DFT results

| Formula | Symmetry | Case | Method | Remark | Result | experiment |
|---|---|---|---|---|---|---|
| Na2SnCl4I2 | I4/mmm | - | HSE | - | theoretical smallest direct gap 2.779 eV; median optical transition energy E_med 8.629 eV | - |
| Ti3FeAl4 | P4/mmm | - | GGA-PBEsol | - | DOS within ~0.2 eV of EF 0.960 states/eV per atom | - |
| MgSr | Pm-3m | - | r²SCAN | - | V/N 37.0 Å3/atom | - |
| LiRuPb2O6 | I4/m | - | LDA+U | - | DOS within ~0.2 eV of EF 0.345 states/eV per atom | - |
| TiTaCo3Ag | R3m | - | GGA-PBEsol | - | V/N 13.4 Å3/atom | - |
| In4Ga2P3As3 | P-4m2 | - | SG4 | - | conduction-band effective mass 0.03 m_e | - |
| BaSrPb2S4 | P2/m | - | PET-MAD-S 1.6 (machine-learned potential) | - | lowest optical-branch frequency at the BZ center (negative for an imaginary mode) 26.54 cm-1 | - |
| 36H-silicon carbide | P3m1 | - | DD-RSH-CAM | - | theoretical E_gap 2.92 eV | SiC (phase not stated): band gap = 3.25 eV |
| TaNi4Al5 | P4/mmm | +0.5% biaxial strain in the (001) plane | r²SCAN | - | DOS within ~0.2 eV of EF 0.381 states/eV per atom; E_strained − E_unstrained 0.250 meV/atom; mean in-plane stress σ∥ (positive = tensile) 1.044 GPa | - |
| MgSiS3 | C2/c | - | GGA-PBEsol | - | conduction-band effective mass 0.43 m_e | - |
| Ni3Ag | I4/mmm | - | HSE | - | theoretical E_gap 0.00 eV | - |
| Ti2Nb2Ge3 | R-3m | - | GGA-PBEsol | - | ΔEf -0.27 eV/atom | - |
| C13H6Se12 | P-1 | - | rVV10 | - | V/N 17.0 Å3/atom | - |
| C4H10F4SnS2 | P21/c | - | r²SCAN+D3(BJ) | - | ΔEf -0.79 eV/atom | - |
| La4ZnCdAs8 | I-42m | +1.5% uniaxial strain along [100] | GGA-PBEsol | - | V/N 24.0 Å3/atom | - |
| Li2LaRuO6 | Fm-3m | - | GGA-PBEsol | - | DOS within ~0.2 eV of EF 0.376 states/eV per atom | - |
| SnGe2SiO8 | Cmmm | -0.8% uniaxial strain along [010] | LDA | - | theoretical E_gap 1.85 eV | - |
| C10H2I2O2S2 | P21/c | at 3 GPa | MS-PBEl | - | directionally averaged hole effective mass (harmonic mean) 1.278 m_e | - |
| C4Br4S3 | P-1 | - | HISS+SOC | - | theoretical smallest direct gap 3.008 eV | - |
| Lu3TlC | Pm-3m | - | GGA-PBEsol | - | V/N 21.0 Å3/atom | - |
| Fe3Se3S | R-3m | - | GGA-PBEsol | doubtful | ΔEf -0.28 eV/atom | - |
| CH3SiNO | Pnma | +1% biaxial strain in the (001) plane | rev-vdW-DF2 | - | theoretical smallest direct gap 5.976 eV | - |
| GeSi13 | Cm | at 1.5 GPa | GFN1-xTB (tight binding) | doubtful | conduction-band effective mass 0.39 m_e | - |
| Ni5InCu4Bi2 | Cm | on the lattice of Ni5AgCu4Bi2 | HISS | - | DOS within ~0.4 eV of EF 0.310 states/eV per atom | - |
| CrCo4Rh2Pd | P-4m2 | - | PBEsol+DMFT | - | theoretical E_gap 0.00 eV | - |
| C2H5Cl | P21/c | at 2 GPa | B3PW91 | - | theoretical smallest direct gap 7.485 eV | - |
| NpAu2Ge2 | I4/mmm | - | PBEsol+SOC | not the ground state | net magnetic moment μ 0.73 μB per atom | - |
| Fe2In | P-3m1 | - | GGA-PBEsol | - | net magnetic moment μ 1.55 μB per atom | - |
| C8H12O4 | P-1 | - | HSE06+D3(BJ) | - | theoretical E_gap 5.08 eV | - |
| Ti2Ta5 | I4/mmm | - | r²SCAN | - | DOS within ~0.2 eV of EF 1.588 states/eV per atom | - |
| C8H10N2O6 | P1 | - | r²SCAN+D3(BJ) | - | maximum distance from H to its first-shell neighbors 1.097 Å | - |
| InSb | P63/mmc | - | AM05 | - | DOS within ~0.2 eV of EF 0.526 states/eV per atom; average Fermi velocity 7.821 10⁵ m/s | - |